Calculated properties

γ-CuTi (P4/nmm)
functional: LDA
DOS within ~0.2 eV of EF: 0.600 states/eV per atom
mean magnitude of the group velocity on the Fermi surface: 3.843 10⁵ m/s

Ag2TaTi (P-6m2)
functional: PBEsol
remark: doubtful: the average over energy may be far from the value at the Fermi level itself, and can even change the other way
DOS within ~0.2 eV of EF: 0.959 states/eV per atom

B2 AlRu, external pressure of 5 GPa
functional: PBEsol
DOS within ~0.2 eV of EF: 0.754 states/eV per atom
mean magnitude of the group velocity on the Fermi surface: 5.816 10⁵ m/s
Drude plasma energy ħω_p averaged over directions: 8.010 eV
ρ × λ (directional average): 5.451 10⁻¹⁶ Ω m²

BaSi (Cmcm)
functional: r2SCAN
DOS within ~0.2 eV of EF: 0.232 states/eV per atom
mean magnitude of the group velocity on the Fermi surface: 3.068 10⁵ m/s
Drude plasma energy ħω_p averaged over directions: 1.670 eV
ρ × λ (directional average): 77.26 10⁻¹⁶ Ω m²

Al2RhTa (P4/mmm)
functional: PBEsol
DOS within ~0.2 eV of EF: 0.521 states/eV per atom
mean magnitude of the group velocity on the Fermi surface: 4.971 10⁵ m/s
arithmetic mean of the Voigt and Reuss shear moduli: 76.36 GPa
E_Hill: 201.0 GPa
elastic constant C11: 268.3 GPa
elastic constant C12: 155.4 GPa

L12 Al3Sc (Pm-3m), external pressure of 5 GPa
functional: LDA
DOS within ~0.2 eV of EF: 0.294 states/eV per atom
mean magnitude of the group velocity on the Fermi surface: 7.933 10⁵ m/s

Ga2NP (P3m1)
functional: revTPSS
DOS within ~0.2 eV of EF: 0.082 states/eV per atom

N2VW (P-6m2)
functional: rVV10
DOS within ~0.2 eV of EF: 0.527 states/eV per atom
mean magnitude of the group velocity on the Fermi surface: 4.104 10⁵ m/s

rock-salt CNb (Fm-3m)
functional: PBEsol
DOS within ~0.2 eV of EF: 0.361 states/eV per atom
mean magnitude of the group velocity on the Fermi surface: 8.164 10⁵ m/s
Drude plasma energy ħω_p averaged over directions: 7.580 eV
ρ × λ (directional average): 7.062 10⁻¹⁶ Ω m²

RuTaAl2 (I4/mmm)
functional: revPBE
DOS within ~0.2 eV of EF: 0.900 states/eV per atom
mean magnitude of the group velocity on the Fermi surface: 4.370 10⁵ m/s

MoTaW2 (P4/mmm), keeping the TiTaW2 lattice
functional: PBEsol
DOS within ~0.2 eV of EF: 0.382 states/eV per atom
mean magnitude of the group velocity on the Fermi surface: 7.850 10⁵ m/s

fluorite-type LuH2 (Fm-3m)
functional: PW91
DOS within ~0.2 eV of EF: 0.195 states/eV per atom
mean magnitude of the group velocity on the Fermi surface: 7.159 10⁵ m/s

LuAu2 (I4/mmm), on the lattice of ScAu2
functional: PBEsol
DOS within ~0.2 eV of EF: 0.301 states/eV per atom
mean magnitude of the group velocity on the Fermi surface: 7.365 10⁵ m/s
arithmetic mean of the Voigt and Reuss shear moduli: 62.61 GPa
E_Hill: 168.8 GPa
elastic constant C11: 216.4 GPa
elastic constant C12: 179.4 GPa

TaB2 (P6/mmm), on the lattice of HfB2
functional: PBEsol
DOS within ~0.2 eV of EF: 0.375 states/eV per atom
mean magnitude of the group velocity on the Fermi surface: 7.989 10⁵ m/s

L12 In3Y
functional: PBEsol
DOS within ~0.2 eV of EF: 0.443 states/eV per atom
mean magnitude of the group velocity on the Fermi surface: 7.249 10⁵ m/s
arithmetic mean of the Voigt and Reuss shear moduli: 30.55 GPa
E_Hill: 78.90 GPa
elastic constant C11: 100.6 GPa
elastic constant C12: 44.08 GPa

AuIn2 (Fm-3m)
functional: PBE
DOS within ~0.2 eV of EF: 0.350 states/eV per atom
mean magnitude of the group velocity on the Fermi surface: 11.69 10⁵ m/s
arithmetic mean of the Voigt and Reuss shear moduli: 17.57 GPa
E_Hill: 47.41 GPa
elastic constant C11: 73.77 GPa
elastic constant C12: 41.88 GPa